Simulation summary

When W on Ga's site in β-Ga2O3 (C2/m) (charge +2, spin 1/2, on the Ga site with 6 O at a mean 2.00 Å, about Cs symmetry, nucleus: W with 6 O at 1.91 to 2.07 Å, part of the defect and with the most spin) is calculated with hybrid DFT (HSE06) (remark: transition-metal guests' couplings missed their lab check; much of the isotropic part may be the PAW potential's error; the PAW potential made test molecules' isotropic parts too large; the orbital term is left out, and may be large; the isotropic part lacks core polarization; in a test radical the isotropic part was over 25% off the all-electron value), the principal ¹⁸³W hyperfine value (smallest in size) is -91.5 MHz, the principal ¹⁸³W hyperfine value (middle in size) is -101 MHz and the principal ¹⁸³W hyperfine value (largest in size) is -202 MHz.